Computed values

formula	space group	case	functional	electronic density of states near the Fermi level (within about 0.4 eV) [states/eV per atom]	spin polarisation near the Fermi level [%]	net spin magnetization integrated over the cell [μ_B]	largest local spin magnetic moment μ_spin [μ_B]
TiTa3Co7Cu	P3m1	neutral Co vacancy (next to 6 Co), 36-atom cell	GGA-PBEsol	1.351	-7.88	3.736	0.578